First-principles data

| compound | space group | case | measured | theory | remark | result |
|---|---|---|---|---|---|---|
| tetragonal Pt4Co5 | #139 | - | - | MEAM (force field) | without LO-TO splitting | highest-frequency Γ mode without LO–TO splitting 221 cm-1 |
| TaPd | P4/mmm | - | - | PBEsol | - | elastic stiffness coefficient c13 163.6 GPa; elastic stiffness coefficient c33 370.0 GPa; elastic stiffness coefficient c44 129.1 GPa; ν (Hill average) 0.332; longitudinal wave speed c_L in a polycrystal 4.779 km s⁻¹; speed of sound (shear waves, polycrystal) 2.396 km s⁻¹ |
| Pt3PdS8 | R-3m | sheet, 1 layer | - | HSE06+D3 | - | ionization potential (IP) 6.95 eV |
| monoclinic PdPtSe3S | #8 | - | - | TPSS | doubtful: it includes the strain energy of another functional's geometry | mixing energy relative to PtPdS4 and PtPdSe4 in the C2/m structure 2.301 meV atom⁻¹ |
| monoclinic stannous iodide | #12 | atomically thin sheet, 2-layer stack | bulk SnI2 (C2/m): band gap 2.4 eV | HSE03 | - | calculated energy band gap 2.42 eV |
| rhombohedral Cu2Ni3Ru2 | #160 | - | - | PBEsol | - | density of states N(E) averaged over approximately E_F ± 0.4 eV 1.253 states/eV per atom; spin polarisation near the Fermi level -12.27 %; maximum site-projected spin moment 0.354 μB |
| monoclinic Ba2GeBi2 | #12 | Sr on the Ba site (Sr_Ba) (10-fold site), substitution level 1/12 | - | r²SCAN+D3(BJ)-ATM | - | calculated HOMO-LUMO energy gap ΔE_HL 0.000 eV |
| orthorhombic BiNb2Sc2As | #63 | - | - | SevenNet-l3i5 (machine-learned potential) | - | average volume per atom 21.0 Å³/atom |